Simulation summary

According to PBE0-D3(BJ)/SMD//B3LYP-D4 with no outer waters, the reaction [Ga(H2O)6]³⁺ + C2H2O2S²⁻ ⇌ [Ga(C2H2O2S)(H2O)4]⁺ + 2 H2O in aqueous solution (ligand, in any protonation state: thioglycolate) (remark: the same calculation in ωB97M-V/SMD missed its lab check; the method's mean absolute error on like measurements is 8.8 log units) has a log10 K_assoc at T = 25 °C of 37.7. At the transition-state theory on rev-vdW-DF2//r2SCAN+rVV10 level, the reaction OH* + Hthd → thd* + H2O (Hthd = 2,2,6,6-tetramethyl-3,5-heptanedione (enol)) on amorphous Al2O3 surface with an OH density of 7.2 nm⁻² (2.22 nm² periodic slab, gas held at 10 Pa) (remark: this method missed its lab check on sticking probabilities; one patch of a glass that a learned potential made; the slab has a lower form) shows a kB T² d ln k/dT for the reaction from the adsorbed state at 250 °C of 0.52 eV, a log10(k/s⁻¹) from the adsorbed state at 250 °C of 7.1, a log10(k_rev/s⁻¹) at 250 °C of 9.8 and a base-10 logarithm of the reactive sticking coefficient, 250 °C of -0.8.